Q: What does r2SCAN give for O interstitial in amorphous InGaZnO₄ (cooling rate 270 K/ps) (site that forms a peroxide in charge state 0, with one O bonded to Zn at 1.94 and 1.98 Å and the other to Zn at 1.93 Å and In at 2.15 Å) (remark: a learned potential made the glass; not checked against measurements, and a related check on crystals missed; a single hole may be bound too weakly; one site in one model)?
A: The defect correlation energy U_eff is 0.09 eV.